[DFT (LDA)] ordered RuGe₀.₅Sn₀.₅ (space group P4/mmm): DOS within ~0.4 eV of E_F = 0.337 states/eV per atom
[DFT-r2SCAN] copper germanium telluride (space group Cm): DOS within ~0.4 eV of E_F = 0.193 states/eV per atom
[DFT-PBEsol] SrRh₂SiGe (space group I4mm), point defect As_Ge, 1 of 5 replaced: DOS within ~0.4 eV of E_F = 0.370 states/eV per atom
[DFT-HSE06] BaPd₈P₂ (space group C2/m), point defect V_Pd⁰ (site 3 of 4), supercell size: 33 atoms: DOS within ~0.4 eV of E_F = 0.308 states/eV per atom
[DFT-r2SCAN] Zr₂Pd₉Zn (space group P4/mmm), point defect Ag_Pd (site 4 of 4), 1 of 36 replaced: DOS within ~0.4 eV of E_F = 0.415 states/eV per atom
[SG4] Pt₄Pd₃Al (space group I4/mmm): DOS within ~0.4 eV of E_F = 0.960 states/eV per atom
[AM05] dinickel boride (space group I4/mcm): DOS within ~0.4 eV of E_F = 0.654 states/eV per atom
[DFT-HSE06] Rh₃Bi₂S₂ (space group I2₁3), point defect Hᵢ⁰, supercell size: 28 atoms (remark: doubtful: the cells may differ in a second way, such as a distortion that only some of them made, so their differences needn't come from the stated change): DOS within ~0.4 eV of E_F = 0.298 states/eV per atom